Simulation summary

Calculations on zinc-blende GaAs (F-43m) with PBEsol yield a formation energy of -0.31 eV/atom. In the lab, it shows a formation enthalpy of -71 kJ/mol (298 K). With r2SCAN+D3(BJ)-ATM, we obtain for glaserite-type NaK3Se2O8 (P-3m1) a calculated widest gap near the Fermi level of 4.741 eV and a calculated gap between filled and empty levels of 4.741 eV.